At the r2SCAN level, Ti2FeCo (Fm-3m) shows a largest atom-resolved magnetic moment of 1.46 Bohr magnetons, a saturation magnetic polarisation J_s of 0.21 T and a magnitude of the spin polarization at the Fermi level of 56 %.
According to r2SCAN+U, Ca7Cr7O32SiY (I222) (remark: the magnetic order is undecided) has a largest atom-resolved magnetic moment of 0.19 Bohr magnetons, a saturation magnetic polarisation J_s of 0.02 T and an energy of the lowest non-ferromagnetic order relative to the ferromagnetic state of 0.0 meV per magnetic atom.
At the r2SCAN+U level, PbCu6MnW8O32 (P1) shows a largest atom-resolved magnetic moment of 4.22 Bohr magnetons, a saturation magnetic polarisation J_s of 0.00 T and an energy of the lowest non-ferromagnetic order relative to the ferromagnetic state of -6 meV per magnetic atom.
According to r2SCAN, MnAs2 (Pnnm) has a largest atom-resolved magnetic moment of 3.28 Bohr magnetons, a saturation magnetic polarisation J_s of 0.00 T, a magnitude of the spin polarization at the Fermi level of 0.00 % and an energy of the lowest non-ferromagnetic order relative to the ferromagnetic state of -32.4 meV per magnetic atom.
At the r2SCAN level, pyrochlore Gd2Hf2O7 shows a largest atom-resolved magnetic moment of 6.86 Bohr magnetons, a saturation magnetic polarisation J_s of 0.00 T and an energy of the lowest non-ferromagnetic order relative to the ferromagnetic state of -2 meV per magnetic atom.
At the r2SCAN+U level, As16Ba7CuFe8O44 (Amm2) shows a largest atom-resolved magnetic moment of 3.72 Bohr magnetons, a saturation magnetic polarisation J_s of 0.00 T and an energy of the lowest non-ferromagnetic order relative to the ferromagnetic state of -167 meV per magnetic atom.
At the r2SCAN+U level, AgF6Mn (P-1) shows a largest atom-resolved magnetic moment of 2.46 Bohr magnetons, a saturation magnetic polarisation J_s of 0.23 T and an energy of the lowest non-ferromagnetic order relative to the ferromagnetic state of -18 meV per magnetic atom.
At the r2SCAN+U+rVV10 level, Fe5Li3Na2O10 (P2_1/m) shows a largest atom-resolved magnetic moment of 3.92 Bohr magnetons, a saturation magnetic polarisation J_s of 0.00 T and an energy of the lowest non-ferromagnetic order relative to the ferromagnetic state of -82 meV per magnetic atom.
At the r2SCAN level, GeTi2 (P4/nmm) shows a largest atom-resolved magnetic moment of 0.65 Bohr magnetons, a saturation magnetic polarisation J_s of 0.00 T, a magnitude of the spin polarization at the Fermi level of 0.00 % and an energy of the lowest non-ferromagnetic order relative to the ferromagnetic state of -7 meV per magnetic atom.
According to r2SCAN+U, Ba4Mn4MoO28P7 (P1) (remark: the magnetic order is undecided) has a largest atom-resolved magnetic moment of 4.21 Bohr magnetons, a saturation magnetic polarisation J_s of 0.18 T and an energy of the lowest non-ferromagnetic order relative to the ferromagnetic state of -13 meV per magnetic atom.
At the r2SCAN level, AlFe3Sc2 (R-3m) shows a largest atom-resolved magnetic moment of 2.43 Bohr magnetons, a saturation magnetic polarisation J_s of 0.00 T, a magnitude of the spin polarization at the Fermi level of 0.00 % and an energy of the lowest non-ferromagnetic order relative to the ferromagnetic state of -26 meV per magnetic atom.
According to r2SCAN+rVV10, CoCrNbNiO6 (Pna2_1) has a largest atom-resolved magnetic moment of 2.37 Bohr magnetons, a saturation magnetic polarisation J_s of 0.00 T and an energy of the lowest non-ferromagnetic order relative to the ferromagnetic state of -35 meV per magnetic atom.